{"compound": "GeSc2Se4", "space_group": "R3m", "method": "HSE06 hybrid DFT", "theoretical E_gap [eV]": 0.48}
{"compound": "PdAuCuSn2", "space_group": "P3m1", "method": "PBEsol+DMFT", "theoretical E_gap [eV]": 0.00}
{"compound": "CsK2RbAu2P2", "space_group": "Pm", "method": "HSE06 hybrid DFT", "theoretical E_gap [eV]": 1.53}
{"compound": "Ti2NbMoSi4", "space_group": "Pmm2", "method": "HSE06 hybrid DFT", "theoretical E_gap [eV]": 0.00}
{"compound": "CaPtAs2O8", "space_group": "C2/m", "system": "+2% biaxial strain in the (001) plane, other dimensions held", "method": "DFT (PBEsol)", "theoretical E_gap [eV]": 1.33}
{"compound": "KRb3Sr4Bi4", "space_group": "I4mm", "system": "+1.2% biaxial strain in the (001) plane", "method": "HSE06 hybrid DFT", "theoretical E_gap [eV]": 1.11}
{"compound": "SnZnS2", "space_group": "P6_3mc", "method": "HSE06 hybrid DFT", "theoretical E_gap [eV]": 0.99}
{"compound": "SiGe", "space_group": "P-6m2", "system": "+1% biaxial strain in the (0001) plane", "method": "DFT-LDA", "theoretical E_gap [eV]": 0.28, "experimental value": "Si0.5Ge0.5 (alloy, amorphous): optical gap = 1.45 eV (film, hydrogenated a-Si,Ge:H, about 50 at.% Ge, glow discharge, Tauc plot)"}